| crystal | case | method | remark | change in the mean electrostatic potential at BN's atoms relative to the polar layer's [V] |
|---|---|---|---|---|
| van der Waals heterostructure of monolayer BN on polar monolayer In₂Te₃ (α-In₂Se₃ structure) | √3×√3 on 1×1 cells, rotated by 30°, the polar layer strained to fit, as the polar layer's dipole switches from away from BN to toward it | rev-vdW-DF2 with spin-orbit coupling | not checked against measurements | 0.766 |